{"compound": "Ba2CaMoO6", "space_group": "Fm-3m", "method": "PBEsol with ACBN0's U's", "average ACBN0 Hubbard U on the p orbitals of the most electronegative anion [eV]": 7.4}
{"compound": "AlN", "method": "PBEsol with ACBN0's U's", "average ACBN0 Hubbard U on the p orbitals of the most electronegative anion [eV]": 7.7}